DFT results

crystal; symmetry; system; functional; computed lowest direct bandgap [eV]; lab value
hexagonal La2O3; P-3m1; +2% uniaxial strain along [1-100]; PBE0; 6.238; La2O3 (C-form, Ia-3): optical gap = 5.6 eV (film, onset of strong absorption, UV absorption edge)
HfO4Zr; Pc; +3% equibiaxial strain in (001); GLLB-SC; 6.639; -
MoSeTe; P3m1; +1.5% biaxial strain in the (0001) plane; PBE0@PBE; 1.739; -
GeSb2Te4; -; nanosheet; DFT (PBE); 0.556; -
LiInF4; R-3m; -; HSE06@PBE; 6.252; -
cubic BaCl2; Fm-3m; +1% uniaxial strain along [001]; DFT (PBEsol); 5.479; -
Al2AsP; R3m; under an applied pressure of 2 GPa; DFT (PBE); 2.243; -
CdO6Zn5; P3m1; -; DFT (PBEsol); 0.149; -
GaInPSb; P3m1; -; DFT (r2SCAN); 0.328; -
GaKSTe; R3m; -; revPBE+D3(BJ); 0.806; -
Ga2PAs; P-4m2; -; GW (G0W0@PBEsol); 1.501; GaP0.5As0.5 (alloy, F-43m): smallest direct gap = 2.04 eV (polycrystal, 1e+17 carriers per cm³, 300 K, electroreflectance)
Al2As4Ga4PSb; C2; +2% equibiaxial strain in (001); HSE06@PBE; 1.108; -
cubic AlLaO3; -; strained +2.25% in shear between [001] and [110]; DFT (r2SCAN); 4.002; unstrained AlLaO3 (perovskite, R-3c): band gap = 5.6 eV
BiO3Sc; Pm-3m; -; hybrid DFT (HSE06); 2.168; -
1:2 ordered perovskite Ba3MgNb2O9; -; uniaxial strain ε = -3.6% along [0001]; PBE0@PBE; 5.396; -
AlBa2O6Ta; P4/mmm; strained +1.8% in shear between [100] and [001]; HSE06@PBE; 3.156; -
GaAlS3; R-3; -; DFT (PBE); 1.498; -
AgAuS; Cmcm; -; hybrid DFT (HSE06); 0.845; -
O3SiZn; Imm2; uniaxial strain ε = +1.2% along [100]; DFT (PBEsol); 2.548; -
SiSn; Imm2; +1.2% equibiaxial strain in (001); hybrid DFT (HSE06); 0.175; -
CdMgSSe; Pmm2; -; GW (G0W0@PBE); 2.735; -
Al3InO6; R-3; in the unit cell of GaAl3O6; r2SCAN0; 8.052; -
AsIn4P3; Cm; +1.5% equibiaxial strain in (001); GW (G0W0@PBE); 0.635; -
Ba3O7Zr2; I4/mmm; -; DFT (PBEsol); 3.222; -